Task: estimate the r2SCAN+rVV10 result for the etch step (*Ge)2(*GeCl)SiCl + Cl2(g) → (*Ge)(*GeCl)SiCl2 + *GeCl (Cl2 breaking the Si-Ge back bond; Ge in place of three of the site's Si neighbours) on (2×1)-reconstructed Si(100) surface with each dimer atom capped by a single Cl (computational cell spanning 1.18 nm² in the surface plane).
Answer: length of the new Si-Cl bond in the product 2.07 Å and length of the new Ge-Cl bond in the product 2.25 Å